## cubic Fe4RuNb (F-43m)
AM05 results
net moment: 1.30 μB/atom

## B33 TiNi (Cmcm), -1.5% biaxial (001) strain at constant perpendicular cell length
HSE06 results
remark: without LO-TO splitting
top optical phonon: 277 cm-1